r2SCAN ΔSCF on r2SCAN+rVV10 geometries run on bare θ-TaN(0001), ending in Ta, surface Ta atom (bonded to 3 N, and to F and Mo of the adsorbate; 0.1 Å above the adsorbate-free surface's top heavy atom) beside reacted MoF6 (split into F4Mo (on Ta) and 2 × F (on Ta)), coverage 1.12 per nm² (remark: its lab check passed, but had no case like this; the surface is metastable, as it has a lower form; other products may be lower) finished: Ta 4f7/2 BE shift from the substrate signal = -0.58 eV, ΔBE_initial(Ta 4f7/2) vs. substrate peak = -0.25 eV, Ta 4f7/2 core-level shift from the substrate line (final-state part only) = -0.33 eV